First-principles data

Calculations on ZrO₂ in the monoclinic P21/c phase with cation-site fractions of 12.5% Al and 6.25% Ge and a compensating O-site vacancy fraction of 3.12% (stress-free, one quasi-random Zr26Al4Ge2O62 cell) with HSE06 (remark: not checked against measurements) yield a smallest pseudocubic lattice constant of 5.108 Å, an intermediate axis length of the pseudocubic unit cell of 5.110 Å and a longest pseudocubic lattice parameter of 5.304 Å.